Calculations on wurtzite Al0.75Sc0.25N with Ga on 50% of the cation sites (stress-free, one quasi-random Ga24Sc12Al12N48 cell, lowest unconstrained path found for polarization reversal in 48 formula units) with r2SCAN (remark: not checked against measurements) yield a ΔE_sw (switching barrier) of 86.6 meV per formula unit.